Crystal, Space group, Case, Functional, Ionization energy [eV]
cubic KHF₂ (potassium hydrogen fluoride), Pa3̄, (100) slab, r2SCAN+rVV10, 8.24
rock-salt sodium fluoride, -, (100) slab, DFT (r2SCAN), 7.21
AgAlS2, P3m1, (11-20) surface, r2SCAN+rVV10, 6.03
trigonal ZrSn₂S₆, P3̄1m, (0001) slab, r2SCAN+rVV10, 7.02
trigonal LiTiON, P3̄m1, (0001) slab, r2SCAN+rVV10, 8.02
monoclinic TaReO₆, C2, (001) slab, r2SCAN+rVV10, 7.57
CaBe2P2, P-3m1, (01-11) surface, DFT (r2SCAN), 3.89
ThNF, R-3m, (0001) surface, r2SCAN+D4, 4.21
NaAlTi2O6, P-3, (0001) surface, DFT (r2SCAN), 4.36
TaON, I41md, (100) surface, DFT (r2SCAN), 6.56
Na2Si4O9, C2, (001) surface, r2SCAN+rVV10, 6.10
trigonal Li₂SnCl₆, P3̄1m, (0001) slab, r2SCAN+rVV10, 8.44
Cd2OBr2, P-3m1, (0001) surface, r2SCAN+rVV10, 7.02
rhombohedral ScAlCO, R3̄m, (011̄2) slab, DFT (r2SCAN), 3.59
triclinic NaSbCl₂F₄, P1̄, (110) slab, r2SCAN+rVV10, 8.38
LiAuO2, C2/m, (10-1) surface, r2SCAN+rVV10, 6.22